Compound  Space group  Theory  Result
BaIn2Sb2  #166  r2SCAN+rVV10  average Bader volume of Ba 29.4 Å³; average Bader volume of In 29.8 Å³; average Bader volume of Sb 43.8 Å³
K6Tl2Sb3  #15  r2SCAN+rVV10  average Bader volume of K 24.7 Å³; average Bader volume of Tl 36.9 Å³; average Bader volume of Sb 58.9 Å³
ScCuSi  #62  r2SCAN  average Bader volume of Sc 11.0 Å³; average Bader volume of Cu 15.0 Å³; average Bader volume of Si 20.6 Å³
La2Ni9Sb  #65  r2SCAN  average Bader volume of La 19.5 Å³; average Bader volume of Ni 13.2 Å³; average Bader volume of Sb 20.3 Å³
CuMo6Te6  #5  r2SCAN+rVV10  average Bader volume of Cu 14.8 Å³; average Bader volume of Mo 15.2 Å³; average Bader volume of Te 35.7 Å³
Sr2Pt3AlSi4  #115  r2SCAN  average Bader volume of Sr 16.8 Å³; average Bader volume of Pt 25.6 Å³; average Bader volume of Al 8.4 Å³; average Bader volume of Si 16.5 Å³
Co2RhAl8  #71  r2SCAN  average Bader volume of Co 27.0 Å³; average Bader volume of Rh 29.6 Å³; average Bader volume of Al 8.5 Å³
LaAuOTe  #67  r2SCAN  average Bader volume of La 20.3 Å³; average Bader volume of Au 24.0 Å³; average Bader volume of O 13.8 Å³; average Bader volume of Te 34.7 Å³